With r2SCAN+rVV10, we obtain for a sheet of MgV2O2F8 [C2/m] (3 layers) an energy of cleavage of 0.17 J m⁻².

With PET-OMAD-S (machine-learned potential), we obtain for W2P3 [C2/m, #12] a mean atomic volume of 15.2 Å^3/atom.

Calculations on a L12 TiRh3(111) slab (13.2 Å film) with r2SCAN+SOC yield a surface energy σ of 2.32 J m⁻².

With r2SCAN, we obtain for a Ru4PdSi5(110) slab [P4/mmm, #123] (8.2 Å film) a mean distance to the closest neighbouring atom of 2.451 angstrom, a film thickness (nucleus to nucleus) of 6.377 angstrom and a shortest interatomic distance of 2.363 angstrom.

Calculations on a KCl2(010) slab [C2/m, #12] (6.5 Å film) with PBEsol yield an ionisation energy of 5.43 eV.

With MS-PBEl, we obtain for a 4H-Ag(10-11) slab (11.4 Å film) a near-Fermi-level density of states (DOS, window half-width ≈ 0.2 eV) of 0.297 states/eV per atom.

Calculations on Ag_Zn in LiZn2GaO4 [I-42m, #121] (1 in 8) with PBE0 (remark: doubtful: the run may have ended in a false, metastable or unconverged electronic or spin state) yield a calculated widest DOS gap near the Fermi level EF of 2.038 eV and a calculated HOMO-LUMO gap of 0.000 eV.

With r2SCAN, we obtain for neutral Si_Ni in Pt5Ni2Si [Pbam, #55] (32-atom cell) a mean outward relaxation of the nearest neighbours around the defect of -0.001 angstrom and a maximum displacement of a host atom from its unrelaxed position of 0.312 angstrom.

Calculations on a neutral Li interstitial in hexagonal LaH3O3 [P63/m] (28-atom cell) with r2SCANh yield a calculated widest DOS gap near the Fermi level EF of 3.642 eV, a calculated HOMO-LUMO gap of 1.081 eV, a cell spin magnetic moment of 1 Bohr magnetons and a maximum atom-resolved spin moment of 0.027 Bohr magnetons.

With HSEsol, we obtain for a K2BeO2(010) slab [P21/c, #14] (8.6 Å film) a calculated smallest valence-to-conduction band gap at the same k-point of 3.352 eV.

With HSE06, we obtain for Ba4In4As3P [Pm, #6] a calculated VBM–CBM gap of 0.00 eV.

Calculations on Hf4SnSe9Te [Cm, #8] with HSE06+D3(BJ) yield a calculated widest DOS gap near the Fermi level EF of 0.515 eV and a calculated HOMO-LUMO gap of 0.515 eV.

With PBEsol, we obtain for a Ca5Ga(110) slab [P4/mmm, #123] (10.6 Å film) a near-Fermi-level density of states (DOS, window half-width ≈ 0.2 eV) of 1.027 states/eV per atom.

With HSE06, we obtain for the (100) surface of In2PAs [Pmn21] (8.5 Å film) a calculated VBM–CBM gap of 1.72 eV.

With r2SCAN, we obtain for Al_Si (site 2 of 2) in LuSi2NbO8 [I-4, #82] (1 in 8) a calculated widest DOS gap near the Fermi level EF of 2.911 eV and a calculated HOMO-LUMO gap of 0.000 eV.

Calculations on CsKCd2SbAs [P1] with HSE06 yield a calculated VBM–CBM gap of 0.61 eV.